We ran PBEsol on Mn₃Ir in Pm3̄m (remark: doubtful) and found that its net magnetic moment is 0.20 μB per atom.
When Mn₂Fe₄PdPtCo₄ in C2/m is calculated with r2SCAN, the net magnetic moment is 2.37 μB per atom.
When L10 NiPt is calculated with PBEsol, the net magnetic moment is 0.51 μB per atom. In the lab, NiPt (disordered, Fm-3m) shows a saturation moment per atom of 0.25 μB (disordered, vibrating sample magnetometer).
When the (110) facet of MnFe₂Ni₃ in Amm2 (4.9 Å thick film) is calculated with BLYP, the net magnetic moment is 1.84 μB per atom.
We ran HISS on a (001) film of Ni2PtF8 (about 8 Å thick (on the ordered crystal's own axes), with H for the outermost F) and found that its net magnetic moment is 0.36 μB per atom.
When Cs2NaUCl6 in Fm-3m is calculated with PBEsol+U, the net magnetic moment is 0.30 μB per atom.
When the (112̄0) facet of BaMnPtO₆ in P312 (7.7 Å thick film) is calculated with r2SCAN (remark: doubtful), the net magnetic moment is 0.26 μB per atom.
When the (112̄0) facet of MnCuGa in P6̄m2 (4.1 Å thick film) is calculated with r2SCAN, the net magnetic moment is 1.28 μB per atom.